DFT results

| Formula | Symmetry | Theory | Remark | Magnetic moment [μB/atom] |
|---|---|---|---|---|
| Sc2Zr5GeS14 | P-1 | DFT-r2SCAN | - | 0.0 |
| monoclinic MgCu2Cs2I3Br3 | P21/m | r2SCAN+rVV10 | - | 0.0 |
| SnGe2O6 | P42/mnm | DFT-HSE06 | - | 0.0 |
| orthorhombic Hg2PtPd | Cmcm | DFT-r2SCAN | - | 0.0 |
| tetragonal ZnBeSi2As4 | I-4 | DFT-r2SCAN | - | 0.0 |
| Ga2S3 | R-3m | rev-vdW-DF2 | - | 0.0 |
| triclinic Zr31CrO15N33 | P1 | DFT-r2SCAN | the magnetic order is undecided | 0.0 |
| monoclinic V6LuS8 | P2/c | DFT-r2SCAN | - | 0.0 |
| tetragonal TiMn4N5 | I4/mmm | DFT-r2SCAN | - | 0.0 |
| monoclinic Ag2Ta3 | C2/m | DFT-r2SCAN | - | 0.0 |
| rhombohedral Ta3Hf5Sc2C10 | R-3m | DFT-r2SCAN | - | 0.0 |
| tetragonal Cd3GeAs2S2 | I-4m2 | DFT-r2SCAN | - | 0.0 |
| rhombohedral Rh2O3 | R-3c | DFT-HSE06 | - | 0.0 |
| trigonal Zr8O2N | P-3m1 | DFT-r2SCAN | - | 0.0 |
| orthorhombic HfLiCsTe3 | Cmcm | r2SCAN+rVV10 | - | 0.0 |
| hexagonal RuB2 | P63/mmc | DFT-r2SCAN | - | 0.0 |